First-principles data

Within r2SCAN on HSE06 geometries, Au on Si's site in 3C-SiC (space group F-43m) (3C polytype, charge +1, spin 1, about C1 symmetry, nucleus: C with 3 Si at 1.86 to 1.87 Å and 1 Au at 2.12 Å, with the most spin) (remark: the ground state is unsure) is found to have a net spin on the atom (in its Voronoi cell) of 0.374 electrons.